When $\mathrm{Br_{O}}$ in Cd$_{3}$SiO$_{4}$F$_{2}$ [Pnma] is calculated with the study of a defect (r2SCAN, against HSE06's band edges), the formation energy of the defect with the Fermi level at mid-gap, under growth conditions that favour it is 1.40 eV.
We ran the study of a defect (r2SCAN, against HSE06's band edges) on $\mathrm{Au_{i}}$ in SrLaAlGeO$_{6}$ [P4/nmm] and found that its formation energy of the defect with the Fermi level at mid-gap, under growth conditions that favour it is 8.90 eV and its gold interstitial defect formation energy relative to the pure element, with the Fermi level at midgap is 8.90 eV.
When $\mathrm{H_{i}}$ in LiGaGeO$_{4}$ [R3] is calculated with the study of a defect (r2SCAN, against HSE06's band edges, with one trapped carrier's self-interaction removed), the formation energy of the defect with the Fermi level at mid-gap, under growth conditions that favour it is 0.23 eV.
We ran the study of a defect (r2SCAN+rVV10, against HSE06's band edges) on $\mathrm{H_{i}}$ in γ-InSe and found that its formation energy of the defect with the Fermi level at mid-gap, under growth conditions that favour it is 1.78 eV.